HSE run on Mg3CdTe4 (P-43m), Ga on Mg's site, an ordered alloy (remark: a charge may not be stable; this method missed its lab check on levels) finished: emission width at 300 K (hole capture at charge 0) = 0.36 eV
DD-RSH-CAM run on indium aluminum arsenide (InAl3As4) (P-43m), K(Al) defect, ordered phase of the alloy finished: emission width at 300 K (electron capture at charge -1) = 0.26 eV
DD-RSH-CAM run on luzonite Ga3AlAs4, Ca(Al) defect, ordered phase of the alloy (remark: not converged with the cell's size; this method missed its lab check on levels) finished: emission width at 300 K (electron capture at charge 0) = 0.25 eV
HSE run on indium aluminum phosphide (InAlP2) (P-4m2), Pt(In) defect finished: emission width at 300 K (electron capture at charge 0) = 0.25 eV
HSE run on magnesium zinc selenide (MgZn3Se4) (P-43m), Ir(Mg) defect, ordered phase of the alloy finished: emission width at 300 K (electron capture at charge +1) = 0.36 eV
HSE run on GaAl3P4 (P-43m), Li on Al's site, an ordered alloy finished: emission width at 300 K (electron capture at charge -1) = 0.35 eV